Simulation summary

## Ga2Al2SbAs3 [Fmm2]
PET-OMAD-S (machine-learned potential) results
cell volume per atom: 24.2 Å³ per atom

## SnGeS2 [Pmc21], sheet, 4 layers
DFT-LDA results
energy of cleavage: 0.58 J/m^2

## β-InGaO₃, (100) facet, 6.5 Å thin film
GGA-PBE results
surface energy per unit area: 0.37 J/m^2

## B1 sodium hydride, (001) facet, 12.0 Å thin film
WC results
remark: doubtful: it includes the strain energy of another functional's geometry
surface energy per unit area: 0.22 J/m^2